First-principles data

Formula; Symmetry; System; Method; Remark; Result
InGaZnO4 in a low-density amorphous state at 5.53 g/cm³; -; "Zn atom (bonded to 4 O; 3.32 Å from the defect) at an O vacancy holding one H (charge -1; as H on metal; the missing O was bonded to 1 In, 1 Ga and 2 Zn; nearest metals Zn at 1.9 Å, Ga at 1.9 Å, In at 2.3 Å, Zn at 2.4 Å and Ga at 3.5 Å)"; HSE06 on r²SCAN geometries; "such values missed their lab check; a learned potential made the glass; it may ionize in a larger cell; metals trap two of the electrons, and in HSE06 such forms are almost never as stable as charge +1; the sign means little, as η is near 1"; ⁶⁷Zn C_Q 29.7 MHz
the reaction CH3O* → HCHO* + H* on Al/Ni-terminated NiAl(110); -; -; optB88-vdW//rev-vdW-DF2; the same calculation in rev-vdW-DF2 missed its lab check; forward activation barrier from the adsorbed reactant 1.32 eV
reaction cyclo[C(CH3)(SiH2)CHCHCHCH]* → (MeCp)* + SiH2* on Sc/Si-terminated ScSi(010) (axes c < a < b); -; -; harmonic transition-state theory on r²SCAN+rVV10//rev-vdW-DF2; "the same calculation in rev-vdW-DF2 missed its lab check on barriers; the program warned about an electronic state"; "log10(kf/s⁻¹) at 200 °C 8.9; log10(kf/s⁻¹) at 300 °C 9.6; log10(kf/s⁻¹) at 400 °C 10.2; base-10 logarithm of the per-site reverse rate constant in s⁻¹ at 300 °C and unit coverages -2.3"
a-Si3N4 with 4.3 NH2/nm² and 4.3 NH/nm²; -; "reaction [C5H7O2]* + Ru(EtCp)(dmpd) → dmpd* + [C5H7O2]Ru(EtCp) (Ru(EtCp)(dmpd) = (2,4-dimethylpentadienyl)(ethylcyclopentadienyl)ruthenium) at a full inhibitor layer of acetylacetone (enol) (bound by Hacac + NH2* → C5H7O2* + NH3; 3.4 per nm²), 1.16 nm² supercell, gas pressure 10 Pa"; transition-state theory on r²SCAN+rVV10; "not checked against measurements; a structure isn't fully relaxed; from a constrained structure, not a true saddle; its edge-sharing tetrahedra may be unusually reactive; one patch of a glass that a learned potential made; the slab has a lower form; with estimated vibrations"; "log10 of the prefactor of the reaction from the adsorbed state in s⁻¹ at 250 °C 14.3; log10 of the rate constant from the adsorbed state in s⁻¹ at 250 °C -65.0"
gaseous RuCl⁻; -; quintet, anion of: ruthenium monochloride; B2GP-PLYP-D3(BJ)//ωB97X-D3(BJ); the triplet is spin-contaminated, so the true gap may differ much; Eel(S = 1) − Eel(S = 2) 0.38 eV
Ru; #225; In_Ru at the ISF on the (111) plane, referenced to the corresponding site in the bulk crystal; r²SCAN (VASP); "not checked against measurements; the reference site may not be converged"; "relative energy of the site with local hexagonal stacking at a distance of 1.1 Å from the middle of the fault 0.768 eV; relative energy of the site with local cubic stacking at a distance of 3.2 Å from the middle of the fault 0.194 eV; relative energy of the site with local cubic stacking at a distance of 5.4 Å from the middle of the fault -0.091 eV; relative energy of the site with local cubic stacking at a distance of 9.8 Å from the middle of the fault -0.049 eV"
amorphous SiO2 slab terminated with OH at an areal density of 4.1 nm⁻²; -; etch step (*O)3SiF + COF2(g) → (*O)2SiF2 + *OCOF (COF2 breaking the Si-O back bond), 1.45 nm² slab cell, reaction at the Si with starting bonds of 1.58 Å to F and 1.60, 1.61 and 1.63 Å to O, of which the 1.63 Å one is cleaved; r²SCAN+rVV10; "one patch of a glass that a learned potential made; one site of one small amorphous model; the reference surface relaxed to a lower form; the surface is metastable, as it has a lower form"; "energy of the highest occupied state of the initial slab, referenced to vacuum -8.31 eV; E_LUMO − E_vac of the slab before reaction -2.10 eV; outward dipole moment of the cell at the TS relative to the unreacted surface 0.19 e Å"
β-Ga2O3; -; O interstitial neighboring an O interstitial (O_i–O_i), charge +2, at a 3-fold site of O, C1 symmetry, local vibrational mode: the 2nd highest of 2, shared by the defect's O and O; PBEsol at r²SCAN's lattice; its lab check passed, but had no case like this; vibrational frequency in the harmonic approximation 889 1/cm
diamond cubic Si; Fd-3m; Pd on Si's site, net spin 1 μB at charge +1 and 0 μB at charge 0; r²SCAN; "the spin is unsure; such values missed their lab check"; "relaxation energy in charge state +1, from the equilibrium geometry of charge state 0 0.11 eV; HR factor, q = +1, starting at the q = 0 geometry 8.9; effective phonon energy at charge +1, +1/0 configuration coordinate 12 meV; relaxation energy in charge state 0, from the equilibrium geometry of charge state +1 0.17 eV; HR factor, q = 0, starting at the q = +1 geometry 11; effective phonon energy at charge 0, +1/0 configuration coordinate 15 meV"
transition state for H diffusion into Ni/Si-terminated NiSi(010); -; axes b < a < c, 1.7 H atoms/nm², between its most stable site on the surface and that up to 2.15 Å deep; rev-vdW-DF2; -; "largest atomic displacement in the host lattice 0.42 Å; deformation energy E_def of the host lattice 0.32 eV"
aqueous cleavage of the Si-O bond of Si(CH3)3-OSi(OH)3 (a cluster model of a silylated oxide or low-k film) by F⁻ with NH4⁺; -; associative route in 1 M pre-associated etchant with 3 extra explicit solvent waters; B3LYP-D4/C-PCM; this method missed its lab check; ΔG(lower → upper point) at T = 25 °C using the barrier-determining pair from ωB97M-V 96.1 kJ mol⁻¹
the aqueous conversion of [Zn(NH2OH)(OH)(H2O)4]⁺ (octahedral, singlet, ligand bound by 1 amine N, protonated at O on N) to [Zn(NH2OH)(OH)(H2O)2]⁺ (tetrahedral, singlet, ligand bound by 1 amine N, protonated at O on N); -; "balanced by liquid water; ligand, in any protonation state: hydroxylamine"; ωB97M-V/SMD//B3LYP-D4 with no outer waters; not checked against measurements; ΔG°(25 °C) 4.3 kJ mol⁻¹
the reaction cyclo[C(CHCH2)CHCHCHCHCH]* + O* → cyclo[C(CHCH)CHCHCHCHCH]* + OH* on Mo(110); -; -; rev-vdW-DF2; not checked against measurements; reaction energy relative to isolated adsorbed species, without coadsorbate interactions 0.83 eV
an O vacancy near the interface of amorphous HfO2 on monolayer WS2; -; 5.2 Å into the amorphous HfO2 from interface 1, at a site bonded to 4 Hf, Fermi level at the VBM of monolayer WS2, against O2 molecules; HISS; "one site in one model; not checked against measurements"; "formation energy, charge state +1 4.08 eV; formation energy, charge state 0 6.41 eV"
In-Ga-Zn oxide (amorphous, 1:4:1 metal atomic ratio); -; "Ga atom (neighbours O at 1.83, 1.86 and 1.89 Å; H at 1.56 Å; nearest metal Zn at 2.99 Å; 1.56 Å from the defect) at interstitial H (charge -1; as H on metal; nearest metals Ga at 1.6 Å, Ga at 2.5 Å, In at 2.7 Å, Ga at 2.9 Å and Ga at 3.4 Å)"; r²SCAN ΔSCF; "not checked against measurements; a learned potential made the glass; usually not the lowest form at this charge; without the cell's charged background, about 0.2 eV higher per unit of positive charge"; core-electron binding energy shift ΔCEBE of Ga 2p from the Ga mean in the defect-free film -0.38 eV
clean TiN(100) vs. amorphous Si3N4 (4.3 NH2/nm², 4.3 NH/nm²); -; "initial uptake of bis(ethylcyclopentadienyl)ruthenium after the inhibitor trimethoxy(phenyl)silane (100 Pa; a layer with a one-molecule gap in each cell wherever it stays), precursor supplied at 10 Pa"; transition-state theory on r²SCAN+rVV10 (no better than guessing on published processes); "this method missed its lab check on sticking probabilities; first steps on ideal surfaces, not a film's selectivity; one patch of a glass that a learned potential made; the slab has a lower form; this approach missed its lab check on selectivity; uptake on Si3N4 is rough; uptake on TiN(100) is rough"; "lg of the uptake rate on TiN(100) relative to that on Si3N4, at 150 °C 22.3; lg of the uptake rate on TiN(100) relative to that on Si3N4, at 250 °C 18.1"